{"formula": "CoAgPtNiAl4", "sg": "Pmm2", "case": "2 + 2 superlattice", "xc": "DFT (PBEsol)", "average distance from Ag to its 14 nearest neighbors [angstrom]": 2.860}
{"formula": "Cu4NiAg", "sg": "Amm2, No. 38", "xc": "EAM (force field)", "mean atomic volume [Å³ per atom]": 12.8}